DFT results

At the r²SCAN+rVV10 level, Cs4GaBr7 (C2) shows an energy separation between the two highest valence bands of 0.13 eV. At the r²SCAN+rVV10 level, C<sub>12</sub>H<sub>19</sub>NO<sub>2</sub> (Cc) shows an energy separation between the two highest valence bands of 0.07 eV. At the r²SCAN level, BeCu<sub>2</sub>GeS<sub>4</sub> (I-42m) shows an energy separation between the two highest valence bands of 0.00 eV. At the r²SCAN+rVV10 level, KAtCl<sub>4</sub> (I4/mcm) shows an energy separation between the two highest valence bands of 0.00 eV. At the r²SCAN+rVV10 level, C11H14OS (P-1) shows an energy separation between the two highest valence bands of 0.44 eV. According to r²SCAN+rVV10, As2Se3 (Pnma) has an energy separation between the two highest valence bands of 0.00 eV. At the r²SCAN level, MgCuNa<sub>2</sub>Cl<sub>5</sub> (Cmc2<sub>1</sub>) shows an energy separation between the two highest valence bands of 0.00 eV. At the r²SCAN level, Ca3ReH7 (P63/mmc) shows an energy separation between the two highest valence bands of 0.00 eV. At the r²SCAN level, Ru<sub>3</sub>Mg<sub>4</sub>Ca<sub>4</sub>H<sub>22</sub> (P-43m) shows an energy separation between the two highest valence bands of 0.00 eV. According to r²SCAN+rVV10, LiCaYBr6 (P-31c) has an energy separation between the two highest valence bands of 0.05 eV. At the r²SCAN+rVV10 level, C15H11NO2S6 (P-1) shows an energy separation between the two highest valence bands of 0.10 eV. According to r²SCAN+rVV10, ordered BaSe<sub>0.5</sub>S<sub>0.5</sub> (I4<sub>1</sub>/amd) has an energy separation between the two highest valence bands of 0.00 eV. According to r²SCAN+rVV10, MgS<sub>2</sub>O<sub>6</sub>F<sub>2</sub> (P-3) has an energy separation between the two highest valence bands of 0.00 eV. At the r²SCAN+rVV10 level, TaIBr<sub>3</sub> (Immm) shows an energy separation between the two highest valence bands of 0.20 eV. At the r²SCAN level, SrB<sub>2</sub>O<sub>4</sub> (Cccm) shows an energy separation between the two highest valence bands of 0.02 eV. At the r²SCAN+rVV10 level, C<sub>18</sub>H<sub>19</sub>NO (P-1) shows an energy separation between the two highest valence bands of 0.01 eV.